Compound, Symmetry, Case, Theory, Energy of cleavage [J/m^2]
WMoS2Te2, Cm, "sheet, 1 layer", rVV10, 0.41
MoReS4 (molybdenum rhenium sulfide), Cm, "freestanding sheet, 2 ML", DFT-LDA, 0.34
SnGeSb4Te8, Cm, "sheet, 2 layers", PET-MAD-S 1.6+D3(BJ) (machine-learned potential), 0.39
4H-CdI2, P63mc, "freestanding sheet, thickness 1 layer", PBE+D3(BJ), 0.22
Sb2S3, Pnma, "sheet, 2 layers", DFT-LDA, 0.46
rhombohedral Cl3Cr, -, "freestanding sheet, 2 ML", rev-vdW-DF2, 0.23
BiSbSeTe2, C2/m, "freestanding sheet, thickness 1 layer", PBE+D3, 0.35
SSeW, R3m, "freestanding sheet, thickness 1 layer", PBE+D3(BJ), 0.59
1T-Se2Sn, P-3m1, "freestanding sheet, 3 ML", CHGNet 0.3.0+D3(BJ) (machine-learned potential), 0.41
3R-S2W, R3m, "freestanding sheet, 2 ML", r2SCAN+D3(BJ)-ATM, 0.33
S4Se2Sn3, Cm, "freestanding sheet, thickness 1 layer", PET-OMat-S+D3(BJ) (machine-learned potential), 0.33
Br6CdGe, R3, "freestanding sheet, thickness 1 layer", r2SCAN+D3(BJ), 0.19